Computed values

Task: estimate the HISS result for an In vacancy near the interface of Al2O3 on cation-terminated In0.5Ga0.5As(001) (6.4 Å into the In0.5Ga0.5As from interface 2, the lower cation-terminated (001) face of In0.5Ga0.5As against Al2O3, at a site bonded to 4 As) (remark: one site in one model; shallow levels aren't counted; the defect moves or rebonds away from this site).
Answer: energetically favoured charge state with E_F at the top of the In0.5Ga0.5As valence band 3 e and favored charge state under n-type-limit conditions, E_F = E_C of In0.5Ga0.5As -2 e